When a neutral aluminum vacancy defect in AlBN2 (R3m) (supercell of 28 atoms) is calculated with PBEsol, the computed largest spacing between adjacent energy levels near the Fermi level is 2.416 eV and the computed ε(lowest unoccupied) − ε(highest occupied) is 0.627 eV. We ran MACE-MPA-0 (machine-learned potential) on ordered Sn0.75Si0.25O2 (P2) and found that its bulk modulus is 201 GPa. When a neutral aluminum vacancy defect (6-fold site) in θ-aluminum oxide (C2/m) (supercell of 30 atoms, under aluminum-rich conditions) is calculated with vdW-DF2 (remark: doubtful: it includes the strain energy of another functional's geometry), the formation enthalpy is 12.15 eV. When a (11-20) slab of ordered Cd0.5Hg0.5Se0.5Te0.5 (R3m) (d_slab = 6.7 Å) is calculated with HSEsol, the computed bandgap energy is 1.81 eV. When a (1 0 1) slab of CoNiSi4 (P4/mmm) (d_slab = 6.2 Å) is calculated with MACE-MPA-0 (machine-learned potential), the surface energy γ is 1.30 J m-2. We ran r²SCAN on a neutral As vacancy (site 2 of 4) in Ga2Al3As4Sb (Cm) (30-atom cell, from the pure elements) (remark: doubtful: it includes the strain energy of another functional's geometry) and found that its formation enthalpy is 4.75 eV. When Al2PAs (P3m1) is calculated with PBE, the lattice parameter a is 3.969 Å and the c-axis length is 6.514 Å. We ran r²SCAN on ordered In0.75Al0.25N (Cm) and found that its average bond length from Al to its 4 closest atoms is 1.925 Å. When Mg9ZnCd2O12 (C2/m) is calculated with LAK (remark: doubtful: it includes the strain energy of another functional's geometry), the ΔH_f is -2.58 eV atom⁻¹. We ran PBE on the (110) surface of B2 RuTi (Pm-3m) (10.8 Å film) and found that its DOS within ~0.2 eV of E_F is 0.667 states/eV per atom. When a substitutional copper impurity at the zinc site (site 1 of 2) in MgZn2S3 (R3m) (1-in-8 replacement) is calculated with PBEsol, the ΔE_sub is 1.80 eV. We ran r2SCAN+D3(BJ) on ordered HfS1.25Se0.75 (Cm) and found that its ΔH_f is -1.77 eV atom⁻¹. We ran r²SCAN on ordered Cd0.5Hg0.5S0.125Se0.125Te0.75 (Pmm2) and found that its ρ_calc is 6.633 g/cm^3, its mean distance to the closest neighbouring atom is 2.725 Å, its lattice parameter a is 9.131 Å, its b is 9.139 Å, its c-axis length is 6.386 Å and its average bond length from Cd to its 4 closest atoms is 2.782 Å. We ran LAK on a thin film exposing the (110) face of disilicon dinitride oxide (around 9 Å in thickness) and found that its E_vac − E_VBM is 6.98 eV. When a (1 1 0) slab of LaNi2SiGe (I4mm) (d_slab = 6.2 Å) is calculated with PBEsol, the workfunction is 3.80 eV. When a substitutional bismuth impurity at the selenium site (site 4 of 4) in NbWMo2Se8 (P-6m2) (1-in-24 replacement) is calculated with LAK, the DOS within ~0.4 eV of E_F is 0.354 states/eV per atom.